Pd4PtAu (P4/mmm); r2SCAN meta-GGA; nearest neighbours (Pd–Pd) 2.77 Å; nearest neighbours (Pd–Pt) 2.77 Å; nearest neighbours (Au–Au) 2.79 Å
KGaZrCl6 (P42nm); r2SCAN+rVV10; nearest neighbours (Zr–Cl) 2.46 Å; nearest neighbours (Ga–Cl) 2.82 Å; nearest neighbours (K–Cl) 3.05 Å